Simulation summary

## wurtzite Si0.5Ge0.5 in P63mc
AM05 results
remark: doubtful: it includes the strain energy of another functional's geometry
energy relative to the Pmma structure: 16.22 meV/atom

## 3C-SiC
DFT (LDA) results
remark: doubtful: it includes the strain energy of another functional's geometry
energy relative to the Pmma structure: -755.0 meV/atom